At the r²SCAN+U level, orthorhombic sodium manganese orthophosphate (NaMnPO4) (#63) shows a m_h* (∥ a) of 3.2 m_0, a hole effective mass along [010] of 8.7 m_0 and a hole effective mass along the c axis of 14 m_0.

At the r2SCAN level, orthorhombic Ti2VC3 (#71) shows a computed E_g of 0.00 eV.

At the r2SCAN level, monoclinic Co2Ni5Pt2 (#12) shows a computed E_g of 0.00 eV.

At the r²SCAN+rVV10 level, triclinic AgOsOCl4 (#2) shows a plasma energy ħω_p of 2.27 eV, an rms Fermi velocity ⟨v_F²⟩^(1/2) of 3.05 ×10⁵ m/s, a λ × ρ_0 of 35.7 ×10⁻¹⁶ Ω m², a lowest free-carrier plasma energy of 0.38 eV, a plasma frequency along the direction where it is highest of 3.67 eV and an electrical resistivity times electron mean free path (ρ·λ) for transport along the best axis of 15.5 ×10⁻¹⁶ Ω m².